DFT results

rev-vdW-DF2 predicts that the CH₃C(O)N/Ni(111) adsorption system has a closest N(ads)–Ni(surf) contact of 1.88 angstrom, a closest O(ads)–Ni(surf) contact of 2.01 angstrom, a length of the longest C-H bond within the adsorbed species of 1.10 angstrom, an internal C-C bond length of the adsorbate of 1.50 angstrom, a C-N bond length of the adsorbed species of 1.36 angstrom and a C-O bond length of the adsorbed species of 1.27 angstrom.